Calculated properties

beta-Si3N4 in P63/m, Hf on Si's site next to P on Si's site, charge 0, spin 1/2, about C1 symmetry, nucleus: N with 1 P at 1.57 Å, 1 Si at 1.72 Å and 1 Hf at 2.04 Å, 2.04 Å from the atom with the most spin; DD-PBE0 on HSE06 geometries (remark: this charge is never the stable one); isotropic ¹⁴N hyperfine coupling a: 21.4 MHz; axial ¹⁴N hyperfine coupling b (A∥ = a + 2b): 0.81 MHz; quadrupole coupling eQVzz/h of ¹⁴N: 2.50 MHz; net spin on the atom (in its Voronoi cell): 0.055 electrons
monoclinic HfO2 in P21/c, S on O's site next to interstitial H, charge +3, on the O site with 3 Hf at 2.04 to 2.14 Å, atom: S with 1 O at 1.70 Å and 4 Hf at 2.50 to 3.23 Å, part of the defect; HSE06 ΔSCF on r2SCAN geometries (remark: such values missed their lab check, which had only other elements); core-level S 2p binding-energy shift (relative to S on O's site at charge 0): 3.63 eV
zinc-blende gallium(III) arsenide in F-43m, (Te_As + As_Ga) complex, charge 0, spin 1/2, about C3v symmetry, nucleus: Ga with 4 As at 2.45 to 2.46 Å, 8.11 Å from the atom with the most spin, mean of 6 alike; HSE06; net spin on the atom (in its Voronoi cell): 0.006 electrons; net s spin on the atom (in its PAW sphere): 0.003 electrons; net p spin on the atom (in its PAW sphere): 0.002 electrons
rutile stannic oxide in P42/mnm, (Al_Sn + Al_Sn) complex, charge 0, spin 1, about C1 symmetry, nucleus: Al with 6 O at 1.84 to 2.12 Å, part of the defect, 2.12 Å from the atom with the most spin; PBEsol on HSE06 geometries (remark: not a gapped ground state in this method); net spin on the atom (in its Voronoi cell): -0.011 electrons
4H-SiC in P63mc, S on C's site next to S on C's site, 4H polytype, charge +1, spin 1/2, on the hexagonal site of C and the quasi-cubic site of C, about Cs symmetry, nucleus: C with 4 Si at 1.84 to 1.89 Å, 1.84 Å from the atom with the most spin; DD-PBE0 on HSE06 geometries; isotropic ¹³C hyperfine coupling a: 38.8 MHz; axial ¹³C hyperfine coupling b (A∥ = a + 2b): 1.27 MHz; net spin on the atom (in its Voronoi cell): 0.031 electrons
reaction in which HF2⁻, accompanied by NH4⁺, splits the Si–N bond of the silicon nitride model fragment Si(NHSiH3)(OH)2-NHSiH3 in an aqueous medium, associative route in 1 M pre-associated etchant with 3 extra explicit solvent waters, an alternative to the lowest-lying route located; r2SCAN-D4/SMD//B3LYP-D4 (remark: this method missed its lab check; ωB97M-V's Si-N barriers are far below those from measured etch rates); Gibbs energy barrier at 25 °C (largest rise from the reactants or any minimum reached first): 42.5 kJ/mol
Q³ α-cristobalite SiO2(101) surface (4.9 SiOH nm⁻²), band of the symmetric C-H stretch of CH3 bonded to Ga (2 modes per cell) at the reacting site after the step Hf-O-H* + GaMe3 → Hf-O-GaMe2* + CH4 (earlier: HfCl4 binds at O-H and loses Cl as HCl, then H2O replaces the grafted group's Cl with OH, releasing HCl (three times)), in-plane cell area of 1.6 nm²; rev-vdW-DF2 (remark: the product may have lower forms); mean length of the stretching bonds: 1.101 Å
WF6* → WF5* + F* step on Si-terminated t-WSi2(112) at a N(CH3)2 precoverage of 3.2 nm⁻², in-plane cell area 1.24 nm²; harmonic transition-state theory on optB88-vdW//rev-vdW-DF2 (remark: the same calculation in rev-vdW-DF2 missed its lab check on clean surfaces' barriers; any barrier to entering the layer is left out; may be too fast, as any rise to the separated fragments isn't counted); log10 of the reaction probability per collision from the gas (300 °C, if the layer doesn't block it): 0.0
non-crystalline In–Ga–Zn oxide with [In]:[Ga]:[Zn] = 2:1:1, In atom (bonded to 5 O and 1 H; to 6 O without the defect; 1.91 Å from the defect) at interstitial H (charge -1; as H on metal; nearest metals In at 1.8 Å, In at 1.9 Å, Zn at 2.7 Å, Zn at 3.0 Å and In at 3.2 Å); r2SCAN (remark: such values missed their lab check, which had only other elements; a learned potential made the glass; usually not the lowest form at this charge); quadrupole coupling C_Q of ¹¹⁵In: -144 MHz; field-gradient asymmetry η: 0.81
hydroxylated wurtzite ZnO(0001) (5.6 bridging OH nm⁻²), reaction O-H* + Ti(OiPr)4 → O-Ti(OiPr)3* + iPrOH (first ligand exchange), A = 1.08 nm² per surface cell; HSE06-D3(BJ)//r2SCAN+rVV10 (remark: r2SCAN+rVV10 missed its lab check on barriers; crowded by its periodic images; the polar slab has an unscreened field); activation barrier (from the adsorbed state): 0.82 eV; transition-state energy (relative to the separated reactants): -1.92 eV; reverse barrier (from the adsorbed products): 0.22 eV
intermediate in the gas-phase formation of ScBrCl2 and BBr2Cl from ScCl3 and BBr3 via ligand exchange, singlet, containing both reactant and product bonds, off the reaction pathway; ωB97X-D3(BJ); B-Cl distance (bond that the reaction forms): 1.84 Å; B-Cl Mayer bond order (bond that the reaction forms): 1.06
monoclinic ZrO2 in P21/c, Mg on Zr's site next to Ti on Zr's site, charge 0, atom: Mg with 7 O at 2.02 to 2.38 Å, part of the defect; HSE06 ΔSCF on r2SCAN geometries (remark: such values missed their lab check, which had only other elements; the frozen core may make Mg's shifts 10 to 20% too large); core-level Mg 2p binding-energy shift (relative to Mg on Zr's site at charge -2): 0.70 eV
cobalt in Fm-3m, atomic C_ads on the (111) face, unreconstructed stepped (332), B-step geometry (close-packed, triangular microfacet), terraces of 11.3 Å, C adsorbed at the step at one per 7.3 Å, bonded Co: 1 at the step foot, 2 on the terrace, 2 at the step edge; RPBE on rescaled PBEsol geometries; magnetic moment of C: 0.1 μB
glassy InGaZnO4, O atom (neighbours Ga at 1.87 Å (which has 4 O), Zn at 1.95 Å (4 O), Zn at 2.24 Å (5 O), In at 2.26 Å (6 O); 2.58 Å from the defect) at an O vacancy (charge +2; the missing O was bonded to 1 In, 1 Ga and 2 Zn; nearest metals Zn at 2.2 Å, Zn at 2.4 Å, Ga at 2.5 Å, In at 2.6 Å and Ga at 3.5 Å); LAK on r2SCAN geometries (remark: such values missed their lab check; a learned potential made the glass); quadrupole coupling C_Q of ¹⁷O: -1.58 MHz; field-gradient asymmetry η: 0.74
InAl3As4 in P-43m, interstitial K, an ordered alloy; DD-RSH-CAM (remark: this charge state isn't settled); distance from the K atom to its nearest neighbour, As (charge -1): 2.80 Å
polar orthorhombic (Pca21) HfO2 with Ba on 6.25% of the cation sites and compensating vacancies on 3.12% of the O sites, (111) film at -2% biaxial strain, one quasi-random Hf30Ba2O62 cell; PBEsol (remark: not checked against measurements); lattice constant a: 5.235 Å; lattice constant b: 4.978 Å; lattice constant c: 5.068 Å
adsorbate-free Rh (111) facet, C atom (bonded to 3 H and O; one of 4 alike) of intact adsorbed Ti(OMe)4, surface coverage 1.01 nm⁻²; PBEsol ΔSCF on r2SCAN+rVV10 geometries (remark: its lab check passed, but had no case like this); core-level C 1s binding energy (from the Fermi level, calibrated to one measured line): 285.34 eV
wurtzite AlN in P63mc, vanadium (V, which isn't a vacancy) on Al's site, in its lowest form at each charge; DD-r2SCAN (remark: not checked against measurements); relaxation volume (charge 0): 3.7 Å³; slope of the formation energy with tensile biaxial strain in the (001) plane (charge 0): -109 meV/%; slope of the formation energy with tensile strain under uniaxial stress along [100] (charge 0): -39 meV/%
HCOOH adsorbed on (0001)-oriented ruthenium after prior adsorption of 1.3 C₅H₅ groups per nm², in-plane cell area 1.59 nm²; optB88-vdW//rev-vdW-DF2 (remark: the same calculation in rev-vdW-DF2 missed its lab check on clean surfaces; the clean surface's cell may differ in width); change in adsorption energy from the clean surface (positive if weaker): -0.01 eV
tantalum monocarbide in Fm-3m, self-supporting film (orientation (111), thickness 0.39 nm), 3 atomic planes, both outermost planes Ta, [1-21] transport at 300 K; PBEsol + non-self-consistent spin-orbit coupling on rescaled r2SCAN geometries (remark: not checked against measurements); ballistic conductance per width (Fermi level shifted by -0.2 eV): 5.80 G₀/nm; ballistic conductance per width (Fermi level shifted by -0.1 eV): 5.04 G₀/nm; ballistic conductance per width (Fermi level shifted by +0.1 eV): 4.58 G₀/nm; ballistic conductance per width (Fermi level shifted by +0.2 eV): 4.28 G₀/nm
corundum (aluminum oxide), (F_O + Ca_Al) complex, lowest-energy configuration for each charge state; HSE06 (remark: not checked against measurements); transition level above valence band (+1/0): 0.68 eV; pressure coefficient of the transition level's height above the valence band (+1/0): -5 meV/GPa; pressure coefficient of the transition level's depth below the conduction band (+1/0): 56 meV/GPa
non-crystalline In–Ga–Zn oxide with [In]:[Ga]:[Zn] = 10:1:1, Ga atom (neighbours O at 1.87, 1.91 and 1.93 Å; H at 1.55 Å; nearest metal In at 3.04 Å; 1.55 Å from the defect) at an O vacancy holding one H (charge -1; as H on metal; the missing O was bonded to 2 In and 1 Ga; nearest metals In at 1.6 Å, In at 2.1 Å, Ga at 2.4 Å, Zn at 3.6 Å and In at 3.9 Å); r2SCAN ΔSCF (remark: not checked against measurements; a learned potential made the glass; it may ionize in a larger cell; metals trap two of the electrons, and in HSE06 such forms are almost never as stable as charge +1; without the cell's charged background, about 0.2 eV higher per unit of positive charge); core-level Ga 2p binding-energy shift (relative to its element's mean in the defect-free film): 0.30 eV
bare (110)-oriented Mo, band of the skeletal bend at N bonded to two C and two Mo (mixed with the rock of CH3 bonded to N; the higher in wavenumber of 2 such; one mode per cell) at the reacting site after the step SiMe3(NMe2) → SiMe3* + NMe2*, in-plane cell area of 1.1 nm²; rev-vdW-DF2 (remark: such values missed their lab check in r2SCAN+rVV10; the product may have lower forms); harmonic wavenumber: 500 cm-1
monolayer hexagonal BN (h-BN), freestanding, one impact of a neutral 25 eV Ar atom, normal impact, line of incidence missing the top N by 0.08 Å and the top B by 1.38 Å, substrate at 0 K, z measured downward from the highest host atom, z < 0 above; r2SCAN molecular dynamics (remark: one trajectory, not a mean); kinetic energy of the slab (at 1.2 fs): 0.00 eV; kinetic energy of the slab (at 7.1 fs): 0.00 eV; kinetic energy of the slab (at 13 fs): 0.12 eV; kinetic energy of the slab (at 20.6 fs): 4.80 eV; kinetic energy of the slab (at 42.1 fs): 7.66 eV; kinetic energy of the slab (at 82.1 fs): 10.38 eV